First-principles data

crystal, space group, case, method, remark, result
"interstitial O2 molecule in InGaZnO4 (amorphous, 3 K/ps cooling)", -, mean over near-void sites, HSE06 + transition-state theory with r²SCAN prefactors, a learned potential made the glass; not checked against measurements; it may sooner change its charge at most sites; a lower hop is often missed; one hop doesn't show how mobile it is, "log10 of the lowest-barrier hop's rate per second (charge 0, O2 moves to another place, at 100 °C) -10.8; log10 of the lowest-barrier hop's rate per second (charge 0, O2 moves to another place, at 250 °C) -4.3; log10 of the lowest-barrier hop's rate per second (charge 0, O2 moves to another place, at 400 °C) -0.6"
ferroelectric o-phase (Pca21) Hf0.5Zr0.5O2 (111) layer between two grounded Ru (0001) contacts, -, "6 cation planes thick, ordered alloy, hcp Ru strained to fit the film, abrupt single-domain model, polarization counted from cubic fluorite, with Hf in place of all the outermost cations at its top interface, polarized toward the top interface", PBEsol on r²SCAN+rVV10 geometries, not checked against measurements, shift of the top interface's electron barrier from the stoichiometric interface's -0.10 eV
amorphous Al2O3 between Mo(110) electrodes with 6.2 more O per nm², -, O atom (bonded to 3 Al at 1.73 to 1.90 Å; bonded to the added Al; 2.8 Å into the amorphous Al2O3 from the electrode's outer plane) at Al on Mo's site (1.0 Å outside the electrode's outer plane) in a stack, r²SCAN ΔSCF, "atoms' shifts narrowly missed their lab check; one small model of the interface; the stack has a lower, rebuilt form", core-level O 1s binding-energy shift (relative to the same atom without the defect) 0.64 eV
α-gallium(III) oxide, "R-3c, rhombohedral", "As_O center, q = +5, As relaxed off-site to a vacancy–interstitial-like geometry, no electron–phonon scattering, defect density 1e20 cm⁻³", r²SCAN + T-matrix and Boltzmann transport, "this method missed its lab check on dopants that give free carriers; the defect's scattering is probably a little low; rough, as a distortion around the defect is nearly unstable", mean phonon-defect scattering rate (1.5 THz) 220 ns⁻¹; mean phonon-defect scattering rate (2 THz) 140 ns⁻¹; mean phonon-defect scattering rate (3 THz) 340 ns⁻¹; mean phonon-defect scattering rate (4 THz) 250 ns⁻¹; mean phonon-defect scattering rate (6 THz) 260 ns⁻¹; mean phonon-defect scattering rate (8 THz) 280 ns⁻¹